First-principles data

r2SCAN+rVV10 run on SiOₓ glass (x = 1.75, simulated as Si40O70), reaction Si-O + HCl → Si-Cl + H-O of one molecule with one Si-O bond, pre-reaction complex at a representative 1.62 Å Si–O bond, attacked Si coordinated by 4 O, leaving O by 2 Si at 127° to that bond (remark: the glass is a bond-switching model) finished: interatomic distance from the attacked Si center to the leaving-group O = 1.63 angstrom, Si(attacked)–Cl(molecule) distance = 4.43 angstrom, Cl–H distance (Cl from the molecule, H the transferred atom) = 1.29 angstrom, distance between the leaving O and the transferred H = 1.97 angstrom